Calculations on Sc substituting for Y in LaY2Pd9 (space group P4/mmm) (1 in 4) with PET-OMAD-S (machine-learned potential) yield a substitution energy E_sub of 0.08 eV.
Calculations on vanadium replacing tantalum in a sheet of tantalum carbosulfide (Ta2CS2) (1 in 14) with PBEsol yield a substitution energy E_sub of 0.55 eV.
Calculations on phosphorus replacing sulfur in Ag2HgGeSTe3 (space group Cm) (1 in 4) with optPBE-vdW (remark: doubtful: it includes the strain energy of another functional's geometry) yield a substitution energy E_sub of 1.18 eV.
Calculations on platinum replacing ruthenium in Ru2Cl5I (space group Amm2) (1 in 8) with rev-vdW-DF2 (remark: doubtful: it includes the strain energy of another functional's geometry) yield a substitution energy E_sub of 0.78 eV.
With vdW-DF2, we obtain for Rh substituting for Co in NbCoB2 (space group Pnma) (1 in 8) (remark: doubtful: it includes the strain energy of another functional's geometry) a substitution energy E_sub of 0.73 eV.
With rVV10, we obtain for Zn substituting for Co in Sc4IrCo2 (space group R-3m) (1 in 8) (remark: doubtful: it includes the strain energy of another functional's geometry) a substitution energy E_sub of -0.15 eV.
With r2SCAN, we obtain for P substituting for As in chalcopyrite CdSnAs2 (space group I-42d) (1 in 20) a substitution energy E_sub of 0.08 eV.
Calculations on germanium replacing aluminum (site 5 of 6) in Al3N2P (space group Cm) (1 in 36) with r2SCAN (remark: doubtful) yield a substitution energy E_sub of 3.13 eV.